{"formula": "TaAt4", "sg": "C2/m", "xc": "r2SCAN+rVV10", "remark": "doubtful: it includes the strain energy of another functional's geometry", "formation energy from the elements [eV/atom]": -0.55}
{"formula": "laurionite-type BaHOCl", "case": "(0 1 0) surface plane, 9.5 Å slab", "xc": "HSE12", "computed Eg [eV]": 6.06}